DFT (r2SCAN) run on Na2Al2P2S (C2/m) (remark: doubtful) finished: hole mass (harmonic mean over directions) = 0.500 m_e
DFT (PBEsol) run on Sm2O2S (P-3m1) finished: lattice constant a = 3.844 Å, lattice constant c = 6.610 Å, density = 7.160 g/cm³, mean distance to the nearest neighbour = 2.417 Å [experiment: a = 3.893, c = 6.717 Å (La2O3 type), density 6.87 g/cm³ (X-ray)]